Computed values

Within HSE, the (Si_Hf–C_O) defect complex in monoclinic HfO₂ (No. 14) (O site with Hf coordination number 4 and average bond distance 2.20 Å, supercell moment 1 μB for charge +1, 0 μB for charge 0) (remark: it has rearranged away from the named sites; one charge is never the lowest (negative U); such energies were too low in their lab check) is found to have a classical (Franck-Condon) emission energy for radiative electron capture at charge +1 of 1.00 eV and a vertical photoionization energy for electron emission from charge state 0 of 3.37 eV.